ScMg3In4 (I4/mmm)
functional: r2SCAN meta-GGA
bandwidth of hyperbolic dispersion: 0.00 eV
average interband contribution to Im(ε) in the 800–2500 nm range: 51

TlPbBr2Cl (Cmcm)
functional: r²SCAN+rVV10
electric field gradient Vzz at Tl: -0.95 ×10²¹ V/m²
EFG asymmetry (Tl): 0.48
electric field gradient Vzz at Pb: 5.70 ×10²¹ V/m²
EFG asymmetry (Pb): 0.46
electric field gradient Vzz at Br: -11.4 ×10²¹ V/m²
EFG asymmetry (Br): 0.12

Sr2Mg6In3 (P-62m)
functional: r2SCAN meta-GGA
reflectance trough wavelength: 550 nm
dip reflectivity R_dip: 55 %

Sc4SeBr6 (Pbam)
functional: r²SCAN+rVV10
E_f: -1.79 eV atom⁻¹

CuMg2TeO6 (P1)
functional: r2SCAN meta-GGA
theoretical electronic band gap: 1.23 eV

BiSb7Te12 (C2/m)
functional: r²SCAN+rVV10
occupation n_6s per Bi atom: 2.0
mean energy of the filled bismuth 6s states measured from the valence band edge: -11.25 eV
occupation n_6p per Bi atom: 2.6
occupation n_5s per Sb atom: 1.9
mean energy of the filled antimony 5s states measured from the valence band edge: -9.17 eV
occupation n_5p per Sb atom: 2.8

VWRu2 (P4/mmm)
functional: r2SCAN meta-GGA
reflectance trough wavelength: 420 nm
dip reflectivity R_dip: 61 %

BaAu2Br8 (I422)
functional: r²SCAN+rVV10
m*_DOS (electrons): 1.3 mₑ
conduction band effective density of states Nc at room temperature: 3.9e+19 per cm³
energy separation to the next conduction band: 0.52 eV
hole effective mass mp*: 3.1 mₑ
valence-band density-of-states effective mass: 6.2 mₑ
Nv at room temperature: 3.9e+20 per cm³

LaY2Mg3Pt3 (Amm2)
functional: r2SCAN meta-GGA
unscreened free-carrier plasma energy ħω_p: 3.15 eV
lowest principal unscreened plasma frequency: 2.43 eV
ħω of the lowest plasmon: 11.94 eV
localized surface plasmon resonance quality factor −ε1/ε2 at 633 nm: 0.15
solar energy absorption of an opaque layer: 39 %
VLT (10 nm film): 29 %

Y3CuZn2 (Cmmm)
functional: r2SCAN meta-GGA
occupation n_4d per Y atom: 2.4
centre of gravity of the occupied Y 4d states with respect to the Fermi energy: -1.85 eV
occupation n_3d per Cu atom: 9.7
centre of gravity of the occupied Cu 3d states with respect to the Fermi energy: -3.14 eV
occupation n_3d per Zn atom: 9.9
centre of gravity of the occupied Zn 3d states with respect to the Fermi energy: -7.26 eV

Na2U2PuSe6 (C2/m)
functional: r²SCAN+rVV10
NN U–Se separation: 2.87 Å
NN Pu–Se separation: 2.92 Å
NN Na–Se separation: 3.02 Å

ScRuCuZn (Pmmm)
functional: r2SCAN meta-GGA
Drude plasma frequency: 3.53 eV
RMS Fermi velocity: 5.99 ×10⁵ m/s
figure of merit ρ0λ: 24.9 ×10⁻¹⁶ Ω m²
smallest principal plasma frequency: 3.07 eV
maximum plasma frequency: 4.00 eV
ρ0λ along the best axis: 19.3 ×10⁻¹⁶ Ω m²